{"compound": "In2Al3As5", "space_group": "C2", "system": "-2% biaxial strain in the (001) plane", "method": "PBE", "electron effective mass [mₑ]": 0.07}
{"compound": "Sn₃As₄", "space_group": "P-43m, no. 215", "method": "PBEsol", "electron effective mass [mₑ]": 0.08}